DFT results

Crystal & Symmetry & Case & Method & Result \\
\hline
B4Ti3V & Pm & +3% isotropic strain within the (001) plane & DFT-r2SCAN & N(E) within ~0.2 eV of EF 0.504 states/eV per atom \\
C2Ge3Si & P3m1 & at 1 GPa & TPSS & N(E) within ~0.2 eV of EF 0.281 states/eV per atom \\
NaW7 & P-4m2 & +1.5% biaxial strain in the (110) plane & DFT-PBE & N(E) within ~0.2 eV of EF 0.636 states/eV per atom; strain-induced change in total energy 5.755 meV per atom; avg. in-plane stress (+ = tension) 3.796 GPa \\
BiO6Sr2Ta & P4/mmm & - & DFT-PBEsol & N(E) within ~0.2 eV of EF 0.108 states/eV per atom \\
Cu & - & - & PBE+SOC & N(E) within ~0.2 eV of EF 0.313 states/eV per atom; ⟨vF⟩ 10.75 10⁵ m/s \\
rock-salt ScS & Fm-3m & - & DFT-r2SCAN & N(E) within ~0.2 eV of EF 0.521 states/eV per atom; ⟨vF⟩ 7.471 10⁵ m/s; GH 58.09 GPa; aggregate Young's modulus Y (VRH) 147.4 GPa; elastic stiffness coefficient c11 253.8 GPa; elastic stiffness coefficient c12 32.30 GPa \\
FeNi3Si2 & P-3m1 & at 12 GPa & DFT-PBE & N(E) within ~0.2 eV of EF 0.555 states/eV per atom; spin polarization ratio near the Fermi energy -13.83 %; maximum atom-resolved spin moment 0.714 Bohr magnetons \\
HfN4Ti3 & Cmmm & +1% isotropic strain within the (001) plane & DFT-PBEsol & N(E) within ~0.2 eV of EF 0.429 states/eV per atom; strain-induced change in total energy 3.413 meV per atom; avg. in-plane stress (+ = tension) 5.634 GPa \\
AuInSeTe & R3m & - & DFT-PBE & N(E) within ~0.2 eV of EF 0.560 states/eV per atom; ⟨vF⟩ 6.467 10⁵ m/s \\
CIn4N3 & Pm-3m & in the unit cell of Hf4CN3 & DFT-PBEsol & N(E) within ~0.2 eV of EF 0.279 states/eV per atom; GH 127.0 GPa; aggregate Young's modulus Y (VRH) 329.2 GPa; elastic stiffness coefficient c11 453.4 GPa; elastic stiffness coefficient c12 175.4 GPa; elastic stiffness coefficient c44 119.7 GPa \\
Pd2GeSi & P21/m & - & DFT-PBE & N(E) within ~0.2 eV of EF 0.289 states/eV per atom \\
BiSbV3 & R-3m & +1% biaxial strain in (0001), no Poisson relaxation & DFT-PBEsol & N(E) within ~0.2 eV of EF 1.115 states/eV per atom; strain-induced change in total energy 2.803 meV per atom; avg. in-plane stress (+ = tension) 2.544 GPa \\